First-principles data

At the r2SCAN level, gallium monoxide (GaO) (#61) shows a volume of 14.4 Å^3/atom. At the r2SCAN level, lithium azide (LiN3) (#12) shows a volume of 10.7 Å^3/atom.